The reaction EtI → I* + C2H5* (EtI = iodoethane) on clean Cu(111) (slab cell with a surface area of 0.88 nm²) was studied in rev-vdW-DF2//r2SCAN+rVV10 (remark: r2SCAN+rVV10 missed its lab check on barriers), where its activation barrier (from the adsorbed state) equals 0.34 eV and its transition-state energy (relative to the separated reactants) equals -0.32 eV.
Within rev-vdW-DF2//r2SCAN+rVV10, the reaction C3H9Si* + H2O → C3H10Si + OH* at a full inhibitor layer of chlorotrimethylsilane (bound by SiMe3Cl → SiC3H9* + Cl*; 2.0 per nm²) on clean W(110) (slab cell with a surface area of 1.48 nm²) (remark: r2SCAN+rVV10 missed its lab check on layers' densities and losses; includes a rearrangement of the surface; the products lie above the transition state) is found to have an activation barrier (from the adsorbed state) of 0.37 eV.
The reaction HfCpCl3 → HfCl3* + C5H5* (HfCpCl3 = trichloro(cyclopentadienyl)hafnium) on bare C54-TiSi2(001) (1.57 nm² cell) was studied in r2SCAN+rVV10 (remark: this method missed its lab check on barriers; a higher saddle may lie on the way; includes a rearrangement of the surface; other bonds change too; the slab has a lower form), where its activation barrier (from the adsorbed state) equals 0.53 eV.
The ligand transfer F* + AlCl(CH3)2 → Cl* + AlF(CH3)2, which hands Cl to a top Zn atom (originally bonded to 4 F and 1 O; already with 1 Cl in place of as many F) on fluorinated wurtzite ZnO(10-10), with 11.9 F per nm² (1.34 nm² cell) was studied in RPBE//r2SCAN+rVV10 (remark: r2SCAN+rVV10 missed its lab check on barriers; a higher saddle may lie on the way; a lower path may exist; the surface is metastable, as it has a lower form), where its activation barrier (from the adsorbed state) equals 0.19 eV, its transition-state energy (relative to the separated reactants) equals -0.30 eV, its reverse barrier (from the adsorbed products) equals 0.51 eV and its overall barrier (largest rise from any state to a later one, desorption included) equals 0.30 eV.
Within ωB97M-V//r2SCAN+rVV10 with a CCSD(T) cluster correction, the etch step (*N)2(*NH)Si(NH2) + SF4(g) → (*N)2(*NH)SiF + SF3(NH2)(g) (SF4 replacing NH2) on Si3N4(0001) (β phase) covered by NH2 at 6.0 per nm² and NH at 6.0 per nm² (A = 1.50 nm² per surface cell) (remark: r2SCAN+rVV10 missed its lab check on barriers) is found to have an activation barrier (from the adsorbed state) of 1.43 eV, a transition-state energy (relative to the separated reactants) of 1.04 eV and a reverse barrier (from the adsorbed products) of 3.24 eV.
The reaction Mo(CO)6 → MoC6O6* (in which its C bonds to the surface's O) on hydroxylated m-ZrO2(-111) with 4.5 × 10¹⁴ bridging OH/cm² (slab cell with a surface area of 1.33 nm²) was studied in HSE06-D3(BJ)//r2SCAN+rVV10 (remark: r2SCAN+rVV10 missed its lab check on barriers), where its activation barrier (from the adsorbed state) equals 0.85 eV and its transition-state energy (relative to the separated reactants) equals 0.02 eV.
Within RPBE//r2SCAN+rVV10, the reaction SiH4(g) + Cl* → H* + SiH3Cl(g) (exchange with a surface group; the two bonds swap partners) at a surface Si atom on (111) face of silicon capped with chlorine atoms (lateral cell area of 1.15 nm²) (remark: not checked against measurements) is found to have an activation barrier (from the adsorbed state) of 2.56 eV, a transition-state energy (relative to the separated reactants) of 2.62 eV, a reverse barrier (from the adsorbed products) of 2.82 eV and an overall barrier (largest rise from any state to a later one, desorption included) of 2.62 eV.
Within rev-vdW-DF2//r2SCAN+rVV10, the reaction RuCpEt(CO)2 → Ru(C5H5)(CO)2* + Et* (RuCpEt(CO)2 = dicarbonyl(cyclopentadienyl)(ethyl)ruthenium) on Cu2O(100) with a bridging OH density of 5.6 nm⁻², as a model of the native oxide on Cu (slab cell with a surface area of 1.43 nm²) (remark: r2SCAN+rVV10 missed its lab check on barriers; the saddle covers only part of the step) is found to have an activation barrier (from the adsorbed state) of 1.34 eV and a transition-state energy (relative to the separated reactants) of 0.68 eV.
Within optB88-vdW//r2SCAN+rVV10, the reaction ethanedithiol → C2H5S2* + H* (by S-H scission, on the surface's metal atoms; ethanedithiol = 1,2-ethanedithiol) on clean TiN(100) (slab cell with a surface area of 1.16 nm²) (remark: r2SCAN+rVV10 missed its lab check on barriers; a structure isn't fully relaxed; its electronic state is in doubt) is found to have an activation barrier (from the adsorbed state) of 0.61 eV.
The reaction HfCpCl3 → Hf(C5H5)Cl2* + Cl* (HfCpCl3 = trichloro(cyclopentadienyl)hafnium) on amorphous HfO2 with 6.7 OH per nm² (1.19 nm² cell) was studied in HSE06-D3(BJ)//r2SCAN+rVV10 (remark: r2SCAN+rVV10 missed its lab check on barriers; one patch of a glass that a learned potential made), where its activation barrier (from the adsorbed state) equals 0.68 eV and its transition-state energy (relative to the separated reactants) equals -1.87 eV.
Within r2SCAN+rVV10, the etch step *AgCl + *Cl → AgCl2(g) (the Ag is an adatom, and takes Cl from the terrace) on Ag(111) with 3.5 Cl/nm² on the terrace (A = 1.15 nm² per surface cell) (remark: not checked against measurements) is found to have an activation barrier of 0.02 eV.
The reaction Si-N + H2O → Si-OH + H-N of one molecule with one Si-N bond in hydrogenated amorphous silicon nitride (SiN:H) with 20% H (modelled as Si44N62H26) (at one 1.8 Å bond picked as typical, with the attacked Si bonded to 4 N, and the leaving N to 3 Si at angles of 113° and 140° to the bond) was studied in r2SCAN on r2SCAN+rVV10 geometries (remark: barely checked against measurements; the glass is a bond-switching model; probably about 0.2 eV too low, to judge by coupled cluster on molecules; the attacked bond doesn't fully break), where its activation barrier (from the molecule's lowest state beside the bond) equals 2.21 eV.
The etch step (*NH)SiF3 + H2O(g) → *NH2 + SiF3(OH)(g) (H2O breaking the last Si-N back bond) on α-cristobalite SiO2(101) with 4.9 single silanols per nm² (1.63 nm² cell) was studied in rev-vdW-DF2//r2SCAN+rVV10 (remark: r2SCAN+rVV10 missed its lab check on barriers), where its activation barrier (from the adsorbed state) equals 1.27 eV, its transition-state energy (relative to the separated reactants) equals 0.53 eV and its reverse barrier (from the adsorbed products) equals 1.62 eV.
Within HSE06-D3(BJ)//r2SCAN+rVV10 with a ωB97M-V cluster correction, the etch step (*GeH)(*Si)2SiF + HF(g) + H2O(g) → (*Si)2SiF2 + *GeH2 + H2O(g) (HF breaking the Si-Ge dimer bond, with H2O as the proton's relay) on H-terminated Si0.5Ge0.5(100)-(2×1) with one H per dimer atom (attack on the 2.46 Å bond of Si, initial distances to F, Si, Si and Ge of 1.62, 2.35, 2.36 and 2.46 Å respectively, 1.22 nm² slab cell) (remark: r2SCAN+rVV10 missed its lab check on barriers; one random arrangement of the alloy) is found to have an activation barrier (from the adsorbed state) of 0.95 eV, a transition-state energy (relative to the separated reactants) of 0.19 eV, a reverse barrier (from the adsorbed products) of 1.91 eV and an overall barrier (largest rise from any state to a later one, desorption included) of 0.95 eV.
The etch step HCl(g) → Cl (on 1 Al) + H (on 3 Al) (HCl breaking its H-Cl bond) on clean Al(111) (A = 1.10 nm² per surface cell) was studied in RPBE//r2SCAN+rVV10 (remark: not checked against measurements), where its activation barrier (from the adsorbed state) equals 0.38 eV, its transition-state energy (relative to the separated reactants) equals 0.39 eV and its reverse barrier equals 1.06 eV.
Within r2SCAN+rVV10, the etch step *MoF4 + *F → MoF5(g) (the Mo is an adatom, and takes F from the terrace) on Mo(110) with 0.9 F/nm² on the terrace (A = 1.12 nm² per surface cell) (remark: not checked against measurements) is found to have an activation barrier of 1.02 eV and a reverse barrier (from the adsorbed products) of 0.05 eV.
The reaction SiH4(g) → SiH3* + H* (dissociative adsorption; SiH3 goes to the As atom and H to the Ga atom) at two bonded surface atoms (bare Ga and bare As) on clean (2×2)-reconstructed GaAs(111)A surface (lateral cell area of 1.66 nm²) was studied in rev-vdW-DF2//r2SCAN+rVV10 (remark: r2SCAN+rVV10 missed its lab check on barriers; a higher saddle may lie on the way), where its activation barrier (from the adsorbed state) equals 1.11 eV, its transition-state energy (relative to the separated reactants) equals 0.91 eV, its reverse barrier equals 0.67 eV and its overall barrier (largest rise from any state to a later one) equals 1.11 eV.
Within r2SCAN+rVV10, the reaction HfCl4 → HfCl3* + Cl* (dissociative adsorption) on clean RuO2(110) (lateral cell area of 1.18 nm²) (remark: this method missed its lab check on barriers; a higher saddle may lie on the way; r2SCAN+rVV10's magnetism here may be an artefact) is found to have an activation barrier (from the adsorbed state) of 0.56 eV, a transition-state energy (relative to the separated reactants) of -2.75 eV and a reverse barrier of 0.04 eV.
The ligand transfer F* + AlCl(CH3)2 → CH3* + AlFCl(CH3), which hands CH3 to the added Al atom (originally bonded to 5 F; already with 2 CH3 in place of as many F) on α-AlF3(01-12) with one extra AlF3 formula unit (A = 1.92 nm² per surface cell) was studied in RPBE//r2SCAN+rVV10 (remark: r2SCAN+rVV10 missed its lab check on barriers; a higher saddle may lie on the way), where its activation barrier (from the adsorbed state) equals 1.95 eV and its transition-state energy (relative to the separated reactants) equals 1.03 eV.
The reaction Mg(C5H5)2(g) + H* → MgC5H5* + C5H6(g) (exchange with a surface group; the molecule's C atom bonds to the surface group's H atom, and the rest of the molecule stays on the surface) at a surface P atom on InP(001)-2×2:H (1 H/dimer, cell area 1.39 nm²) was studied in rev-vdW-DF2//r2SCAN+rVV10 (remark: not checked against measurements), where its activation barrier (from the adsorbed state) equals 0.65 eV, its transition-state energy (relative to the separated reactants) equals -0.14 eV, its reverse barrier (from the adsorbed products) equals 0.18 eV and its overall barrier (largest rise from any state to a later one, desorption included) equals 0.88 eV.
Within optB88-vdW//r2SCAN+rVV10, the reaction O-H* + Mo(PhEt)2 → O-Mo(PhEt)(PhEt·H)* (Mo(PhEt)2 = bis(ethylbenzene)molybdenum) at a full inhibitor layer of aniline (bound by aniline + OH* → C6H6N* + H2O; 4.5 per nm²) on amorphous Al2O3 with 7.2 OH per nm² (1.11 nm² cell) (remark: not checked against measurements; a structure isn't fully relaxed; a surface atom is drawn up, over an unknown barrier; crowded by its periodic images; from a constrained structure, not a true saddle; one patch of a glass that a learned potential made; the slab has a lower form) is found to have an activation barrier (from the adsorbed state) of 9.52 eV.
Within HSE06-D3(BJ)//r2SCAN+rVV10, the etch step Cl2(g) → Cl (held as an anion, near the surface but with no covalent bond to it) + Cl (on 1 Se) (Cl2 breaking its Cl-Cl bond) on monolayer MoSe2 (A = 1.51 nm² per surface cell) (remark: not checked against measurements) is found to have an activation barrier (from the adsorbed state) of 1.22 eV, a transition-state energy (relative to the separated reactants) of 0.89 eV and a reverse barrier of 0.32 eV.
Within RPBE//r2SCAN+rVV10, the reaction N2H4(g) → N2H3* + H* (dissociative adsorption; N2H3 goes to the Al rest atom and H to the Al adatom) at an adatom and the nearest rest atom (bare Al and bare Al) on clean Al-adatom AlN(0001)-(2×2) surface (lateral cell area of 1.00 nm²) (remark: r2SCAN+rVV10 missed its lab check on barriers) is found to have an activation barrier (from the adsorbed state) of 0.72 eV, a transition-state energy (relative to the separated reactants) of -0.51 eV and a reverse barrier of 1.12 eV.
Within rev-vdW-DF2//r2SCAN+rVV10, the etch step *AuBr + *Br → AuBr2(g) (the Au is an adatom, and takes Br from the terrace) on Au(111) with 3.4 Br/nm² on the terrace (A = 1.16 nm² per surface cell) (remark: not checked against measurements) is found to have an activation barrier of 0.02 eV and a reverse barrier (from the adsorbed products) of 0.52 eV.